Simulation summary

amorphous InGaZnO₄ with a surface OH density of 6.9 nm⁻², band of the symmetric Al-C stretch of CH3 bonded to Al (mixed with the rock of CH3 bonded to Al; one mode per cell) at the reacting site after the step O-H* + AlMe3 → O-AlMe2* + CH4, 1.2 nm² per periodic cell | r2SCAN+rVV10 (remark: one small patch, and a learned potential made the glass; the product may have lower forms) | mean length of the stretching bonds: 1.966 Å | Cartesian force constant between the bond's two atoms (along the bond): 11.6 eV/Å² | share of the named motion in the band: 42 %
clean m-HfO₂(001), etch step *HfCl2 + HCl(g) → *HfCl2-Cl + H (on 1 O), where Cl is shared with Hf (HCl splitting its H-Cl bond; once the site has reacted with 2 HCl), 1.06 nm² slab cell | rev-vdW-DF2//r2SCAN+rVV10 (remark: not checked against measurements; the surface is metastable, as it has a lower form) | reaction energy (from the separated reactants to the product): -0.86 eV
hexagonal La₂O₃ (P3̄m1), vanadium atom occupying a La lattice site, charge +1, spin 1/2, about Cs symmetry, nucleus: La with 7 O at 2.33 to 2.72 Å, 3.4 Å from the atom with the most spin, mean of 2 alike | PBEsol on HSE06 geometries | net spin on the atom (in its Voronoi cell): 0.002 electrons
hydrogen adatom on Si-terminated Mo₃Si(110) bearing 14.8 preadsorbed Si atoms per square nanometre, slab cell with a surface area of 1.35 nm² | optB88-vdW//rev-vdW-DF2 (remark: the same calculation in rev-vdW-DF2 missed its lab check on clean surfaces; the surface itself rearranges; the layer has a lower arrangement that the search missed) | formation energy (against H2(g)): -0.57 eV | change in adsorption energy from the clean surface (positive if weaker): -0.55 eV
amorphous In-Zn-O with In:Zn = 2:1, O atom (bonded to 2 In and 1 Zn; to 2 In and 2 Zn without the defect; 3.46 Å from the defect) at interstitial H (charge -1; as a hydroxyl; nearest metals Zn at 2.4 Å, In at 2.5 Å, Zn at 2.6 Å, In at 2.8 Å and In at 3.1 Å) | HSE06 on r2SCAN geometries (remark: such values missed their lab check; a learned potential made the glass; metals trap two of the electrons, and in HSE06 such forms are almost never as stable as charge +1; includes a lasting rearrangement of the glass) | quadrupole coupling C_Q of ¹⁷O: 4.15 MHz
amorphous In-Ga-Zn oxide (In:Ga:Zn = 3:1:1), O atom (bonded to 2 In and 1 Ga; 2.75 Å from the defect) at an O vacancy with one H 3.6 Å away (charge -1; as H on metal; the missing O was bonded to 3 In; the metals nearest to the vacant site are Ga at 1.7 Å, In at 1.7 Å, In at 2.3 Å, In at 3.1 Å and In at 3.1 Å) | LAK on r2SCAN geometries (remark: such values missed their lab check; a learned potential made the glass; it may ionize in a larger cell; metals trap two of the electrons, and in HSE06 such forms are almost never as stable as charge +1) | quadrupole coupling C_Q of ¹⁷O: 4.62 MHz
cubic zinc-blende ZnO with 16.7% of the cations substituted by Ca, unstressed, disorder represented by a single Zn₄₀Ca₈O₄₈ quasirandom cell | HSE06 on r2SCAN+rVV10 geometries (remark: not checked against measurements) | energy relative to the wurtzite phase: 37.4 meV per formula unit
pre-reactive complex for gas-phase ligand exchange between NbF₅ and SiCl(CH₃)₃ to form NbClF₄ and SiF(CH₃)₃, S = 0 | ωB97X-D3(BJ) | Nb-F distance (bond that the reaction breaks): 1.88 Å | Nb-F Mayer bond order (bond that the reaction breaks): 0.87 | Si-Cl distance (bond that the reaction breaks): 2.14 Å | Si-Cl Mayer bond order (bond that the reaction breaks): 0.84 | Nb-Cl distance (bond that the reaction forms): 2.72 Å | Nb-Cl Mayer bond order (bond that the reaction forms): 0.39
tetragonal SrTiO₃, Mg-vacancy pair (Mg(Ti)–v(O)), charge +1, spin 1/2, on the O site with 4 Sr and 2 Ti at a mean 2.49 Å, about C1 symmetry, nucleus: Sr with 12 O at 2.63 to 2.93 Å, 2.89 Å from the atom with the most spin | HSE06 (remark: this charge is never the stable one; some of the distortion may be the host's own; the isotropic part lacks core polarization) | isotropic ⁸⁷Sr hyperfine coupling a: 3.22 MHz | axial ⁸⁷Sr hyperfine coupling b (A∥ = a + 2b): 0.22 MHz
reaction AlI₃* → AlI₂* + I* on Al-terminated Al₃Ta(110) precovered with 8.6 CH₃O per nm², slab cell with a surface area of 1.4 nm² | r2SCAN+rVV10//rev-vdW-DF2 (remark: the same calculation in rev-vdW-DF2 missed its lab check on clean surfaces' barriers; the layer has a lower arrangement that the search missed; the surface itself rearranges; only an estimate, as no saddle converged; it binds differently on the clean surface) | energy of the transition state less that on the clean surface, both relative to the gas: 2.78 eV
otherwise hydrogen-terminated diamond(111), reaction B(CH3)3(g) → B(CH3)2* + CH3* (dissociative adsorption) at two neighbouring top atoms (bare C and bare C), in-plane supercell area 0.88 nm² | transition-state theory on RPBE//r2SCAN+rVV10 (remark: r2SCAN+rVV10 missed its lab check on barriers; a spin crossing wasn't calculated; a structure isn't fully relaxed; its electronic state is in doubt) | log10 of the rate of crossing the barrier in s⁻¹ (from the gas at 1 Torr, per free site, 700 °C): -7.8 | log10 of the rate of crossing the barrier in s⁻¹ (from the gas at 1 Torr, per free site, 900 °C): -6.6 | log10 of the rate of crossing the barrier in s⁻¹ (from the gas at 1 Torr, per free site, 1100 °C): -5.7
V_O in a-In-Al-Zn-O (In:Al:Zn = 3:1:2) | HSE06 (relaxed in HSE06) (remark: a learned potential made the glass; not checked against measurements; the RPA puts such levels lower in energy; some of its traps are shallow in r2SCAN, and may ionise in a larger cell) | standard deviation over sites of the transition level (+2/0): 0.39 eV | standard deviation over sites of the transition level (+2/0, after any downhill hop at each charge): 0.36 eV | standard deviation over sites of the transition level (+2/0, with both charges kept at one site): 0.35 eV
the gas-phase oxidative addition Ru(PhEt) + PH3 → RuH(PhEt)(PH2), PhEt: ethylbenzene | PBE0-D3(BJ)//ωB97X-D3(BJ) (ωB97X-V for some structures) (remark: the same calculation in ωB97M-V missed its lab check on activation energies) | activation enthalpy at 298 K (from separated reactants, singlet path): -121.9 kJ/mol
H₃PO₄-induced splitting of Hf(OH)₃-OHf(OH)₃ (HfO₂ model cluster) at its Hf–O bond under aqueous conditions, 1 further explicit water, [etchant] = 1 M, path with the metal binding the incoming group first | LC-ωPBE-D3(BJ)/SMD//B3LYP-D4 (remark: this method missed its lab check; includes the metal's uptake of water; the metal may hold too few waters; forms with a further bridge, which can be much lower, were left out) | Gibbs energy of the fourth transition state relative to the separated reactants (Hf-O breaks, 25 °C): -73.4 kJ/mol | Gibbs energy of the product complex relative to the separated reactants (25 °C): -80.3 kJ/mol
a C vacancy near the interface of Al2O3 on 4H-SiC(0001), 5.9 Å into the 4H-SiC from interface 2, the C face, (000-1), of 4H-SiC against Al2O3, at a site bonded to 4 Si | HISS (remark: one site in one model; the same calculation in HSE06 missed its lab check) | effective correlation energy U (charge +1): 0.13 eV | effective correlation energy U (charge 0): 1.23 eV | effective correlation energy U (charge -1): -0.09 eV
ZB ZnS(110) at a coverage of 1 H₂S per top-layer Zn (2/3 as H₂S*, 1/3 as SH* + H*), band of the Si-S stretch of SH bonded to Si and Zn (one mode per cell) at the reacting site after the step S-H* + SiMe3(NMe2) → S-SiMe3* + HNMe2, 1.2 nm² per periodic cell | rev-vdW-DF2 (remark: the product may have lower forms) | mean length of the stretching bonds: 2.228 Å
Co(CO)3(NO) adsorbed on Si-terminated CoSi2(111) precovered with 5.4 I per nm², 1.12 nm² cell | rev-vdW-DF2 | net Bader charge on the adsorbate: -0.06 e | work function change on adsorption: -0.02 eV | highest harmonic wavenumber of the adsorbate: 2072 cm-1
am-Ga₂O₃, Ga atom (bonded to 5 O at 1.87 to 2.08 Å), undefected host, quenched structure no. 8 | LAK on r2SCAN geometries (remark: such values missed their lab check; a learned potential made the glass) | quadrupole coupling C_Q of ⁷¹Ga: 29.8 MHz
amorphous In-Zn-O with In:Zn = 1:5, O atom (bonded to 4 Zn at 1.92 to 2.16 Å), undefected host, quenched structure no. 3 | r2SCAN with semicore states (remark: such values missed their lab check; a learned potential made the glass) | quadrupole coupling C_Q of ¹⁷O: 2.76 MHz
amorphous Ga-Zn-O with Ga:Zn = 1:1, O atom (bonded to 2 Ga and 1 Zn; to 2 Ga and 2 Zn without the defect; 3.46 Å from the defect) at interstitial H (charge +1; as a hydroxyl; nearest metals Ga at 2.4 Å, Zn at 2.4 Å, Ga at 2.7 Å, Ga at 2.7 Å and Zn at 2.9 Å) | HSE06 on r2SCAN geometries (remark: such values missed their lab check; a learned potential made the glass; includes a lasting rearrangement of the glass) | quadrupole coupling C_Q of ¹⁷O: 5.21 MHz
Mn-doped GaAs (F-43m, 6.9×10²⁰ cm⁻³, 3.12% of Ga sites substituted), neutral dopant in a -43m configuration, repeated periodically, cell clamped at the dopant-free r2SCAN lattice, SO coupling ignored | TASK on r2SCAN geometries (remark: not checked against measurements) | shift on doping of the lowest level into which the valence band edge splits (majority spin): -0.622 eV | spectral weight of the lowest level into which the valence band edge splits (majority spin): 14 % | shift on doping of the second-lowest level into which the valence band edge splits (majority spin): 0.230 eV | spectral weight of the second-lowest level into which the valence band edge splits (majority spin): 84 %
amorphous Ga-Zn-O with Ga:Zn = 1:5, O atom (neighbours Zn at 1.90 Å (which has 4 O), Zn at 1.94 Å (4 O), Zn at 1.95 Å (4 O), Zn at 1.99 Å (4 O)), quenched, defect-free, sample ID 7, 1 eV broadening applied, energy calibrant: measured ZnO peak | r2SCAN with a full core hole (remark: not checked against measurements; a learned potential made the glass) | peak cross-section of the O K-edge absorption (1st of 3 peaks): 0.77 Mb | peak cross-section of the O K-edge absorption (2nd of 3 peaks): 1.03 Mb | peak cross-section of the O K-edge absorption (3rd of 3 peaks): 0.44 Mb
the reaction NH2* + O* → NH* + OH* on Al-terminated NiAl(100) | optB88-vdW//rev-vdW-DF2 (remark: not checked against measurements) | reaction energy (each species adsorbed separately): 0.77 eV
reaction Cr(C₂H₄)(CO)₄(g) + e⁻ → Cr(C₂H₄)(CO)₃(g) + CO⁺(g) + 2e⁻ | r2SCAN-D4//ωB97X-D3(BJ) (remark: not checked against measurements) | thermochemical threshold energy at 0 K: 15.72 eV
free-standing (101) slab of tetragonal (P42/nmc) ZrO₂ with 5 cation layers, orientation given for a 3.6 × 3.6 × 5.2 Å bulk cell, each surface carrying 3 adsorbed NH₃ per 45 Å² | r2SCAN+rVV10 (remark: not checked against measurements) | mean Bader charge of NH3 bound to 1 cation (at the surface): 0.02 e
tetragonal WSi₂ (tungsten silicide) (I4/mmm), N diffusing interstitially, direction of minimum diffusion coefficient: [001] | r2SCAN + harmonic transition-state theory (remark: not checked against measurements) | log10 of the diffusivity in m²/s (100 °C): -25.6 | log10 of the diffusivity in m²/s (400 °C): -16.3 | log10 of the diffusivity in m²/s (800 °C): -12.0 | activation energy of diffusion (Arrhenius slope at 400 °C): 1.55 eV | log10 of the diffusion prefactor D0 in m²/s (400 °C): -4.7
the reaction CH3CH2I* → CH3CHI* + H* on Rh(111) precovered with 5.0 I per nm², 1.01 nm² cell | harmonic transition-state theory on RPBE//rev-vdW-DF2 (remark: the reactant is unbound in this method, so this means little) | log10 of the forward rate constant in s⁻¹ (200 °C): -2.4 | log10 of the forward rate constant in s⁻¹ (300 °C): 0.2 | log10 of the forward rate constant in s⁻¹ (400 °C): 2.0
bare rutile SnO₂(110), band of the antisymmetric Sn-O stretch of O bonded to Mo and three Sn (the higher in wavenumber of 2 such; one mode per cell) at the reacting site after the step MoO2Cl2 → MoO2Cl* + Cl*, 1.3 nm² per periodic cell | PBEsol (remark: not checked against measurements; the product may have lower forms; less sure, as it couples to atoms that were held; rough, from few k-points) | infrared intensity (per cell, summed over both in-plane directions): 420 km/mol
dimer-reconstructed Si(100)-(2×1) surface with each dimer atom capped by one I, etch step (*Si)2(*SiI)SiI → the surface without it + SiI2(g) (SiI2 leaving, with its neighbour's I), 1.18 nm² slab cell | rev-vdW-DF2//r2SCAN+rVV10 (remark: r2SCAN+rVV10 missed its lab check on desorption; a ligand bridges two atoms, which the equation doesn't show; for the first to leave a perfect terrace; includes the strain of a crowded layer; the product is barely a minimum) | desorption energy of the gaseous product: 0.75 eV
formation of Hacac* and Ir(acac)* from Ir(acac)2* and H* on Ir(211), Hacac: acetylacetone (enol), acac: acetylacetonate | harmonic transition-state theory on r2SCAN+rVV10//rev-vdW-DF2 (remark: the same calculation in rev-vdW-DF2 missed its lab check on barriers; the saddle is only one stage's, and another may be higher; the barrier may be far too high, as the path may not begin at the reactant's lowest pose; DFT didn't follow the whole path) | log10 of the forward rate constant in s⁻¹ (200 °C, per site at unit coverages): -4.7 | log10 of the forward rate constant in s⁻¹ (300 °C, per site at unit coverages): -1.6 | log10 of the forward rate constant in s⁻¹ (400 °C, per site at unit coverages): 0.6 | log10 of the backward rate constant in s⁻¹ (300 °C, per site at unit coverages): 1.5
a single In adatom on Ag(100) | transition-state theory on RPBE with r2SCAN+rVV10's prefactor (remark: the same calculation in r2SCAN+rVV10 missed its lab check on barriers) | rate per path of hopping in the easiest direction (25 °C): 4e+08 s⁻¹ | rate per path of hopping in the easiest direction (100 °C): 2.3e+09 s⁻¹ | rate per path of hopping in the easiest direction (250 °C): 1.6e+10 s⁻¹ | rate per path of hopping in the easiest direction (400 °C): 4.9e+10 s⁻¹
rhombohedral LaAlO₃ (R3̄c), Sr atom occupying a La lattice site (Sr(La)), N↑ − N↓ equivalent to 1 μB at q = 0 and 0 μB at q = -1 | HISS + one-dimensional multiphonon theory with HSE06 coupling (remark: from an extrapolated curve; other routes probably dominate; near or past the s-wave limit, so it only shows fast capture; such values missed their lab check badly, and real capture can be far faster) | direct multiphonon capture cross-section at 300 K (hole capture at charge -1): 2.1e-14 cm²